First-principles data

* NaCl-type hafnium(IV) carbide, under uniaxial strain of -1.5% in the [001] direction: GGA-PBE mean density of states in a window of roughly ±0.2 eV centred on EF 0.141 states/eV per atom, unscreened plasma energy averaged over polarisation directions 3.536 eV, basal-plane Drude plasma energy ħω_p 3.528 eV, free-carrier plasma energy in the c direction 3.553 eV, (ρλ)_avg over directions 27.74 10⁻¹⁶ Ω m², ρλ figure of merit for basal-plane transport 27.79 10⁻¹⁶ Ω m²
* GaAlN2 (P4/mmm): r²SCAN volume 8.8 Å³ per atom
* hexagonal cadmium monosulfide (CdS) (#194): r2SCAN+D4 relative energy vs. the wurtzite polymorph 108.5 meV atom⁻¹
* cubic RuPtAgTi (#216): PET-OMAD-S (machine-learned potential) (remark: without LO-TO splitting) highest Γ-point phonon frequency 201 cm-1
* tetragonal VSi3 (#139): PET-OMat-S (machine-learned potential) min. optical phonon freq. at Γ (imag. as negative) 71.37 cm-1
* ferroelectric sodium nitrite, ε_biax = +1% in the (010) plane, all other strains zero: r²SCAN (remark: doubtful) directional harmonic mean hole mass ⟨1/mh*⟩⁻¹ 9.060 mₑ
* GaAl2N3 (I-4m2): GGA-PBEsol (remark: without LO-TO splitting) highest Γ-point phonon frequency 766 cm-1
* α-germanium, P = 3 GPa: revPBE theoretical Eg 0.41 eV
* tetragonal TaTiAl2 (#123), 2/2 superlattice: PET-OMat-S (machine-learned potential) volume 16.5 Å³ per atom
* tetragonal GaAl2BN4 (#121), biaxial ε∥ = +1.6%, (100) plane: revTPSS CBM effective mass 0.40 mₑ
* cubic LuPdSb (#216), lattice parameters set to LuNiSb values: GGA-PBEsol min. optical phonon freq. at Γ (imag. as negative) 175.4 cm-1
* trigonal HfZr2N3 (#164): r²SCAN bulk elastic modulus 267 GPa